Calculations on the S–S complex (S$_{\mathrm{C}}$–S$_{\mathrm{C}}$) in C (Fd$\bar{3}$m) (charge +1, spin 1/2, about C2h symmetry, nucleus: C with 4 C at 1.54 to 1.58 Å, 2.62 Å from the atom with the most spin, mean of 4 alike) with HSE06 yield a principal ¹³C hyperfine value (smallest in size) of 6.92 MHz, a principal ¹³C hyperfine value (middle in size) of 7.75 MHz, a principal ¹³C hyperfine value (largest in size) of 8.94 MHz and a core-polarization part of the isotropic ¹³C hyperfine coupling of 0.44 MHz.
Calculations on Rh on Si's site in 3C-SiC (F-43m) (3C polytype, charge 0, spin 1/2, about C3v symmetry, nucleus: C with 4 Si at 1.88 to 1.89 Å, 4.76 Å from the atom with the most spin, mean of 3 alike) with HSE06 yield a principal ¹³C hyperfine value (smallest in size) of 10.9 MHz, a principal ¹³C hyperfine value (middle in size) of 10.9 MHz, a principal ¹³C hyperfine value (largest in size) of 15.8 MHz and a core-polarization part of the isotropic ¹³C hyperfine coupling of -1.46 MHz.